{"formula": "F replacing O in the TiN(001)/m-HfO₂(010)/TiN(001) stack with 3.7 additional O per square nanometre", "case": "in m-HfO₂, 7.4 Å from the outermost atomic plane of the electrode at interface 1, coordinated by 3 Hf, 9.4×10¹³ cm⁻²", "xc": "HSE06", "remark": "one site in one model", "Bader charge transfer from defect to electrode, in electrons gained by the electrode": 0.61, "nearest-neighbour distance of the F atom (F–Hf) [Å]": 2.130, "Bader effective charge of the F atom (negative = electrons gained) [e]": -0.82}